vanadium(IV) sulfide in No. 194 by r2SCAN+D3(BJ) => density 3.694 g/cm³, mean distance to the nearest neighbour 2.350 Å, lattice constant a 3.195 Å, lattice constant c 23.41 Å, mean distance from the V site to its 6 nearest neighbours 2.350 Å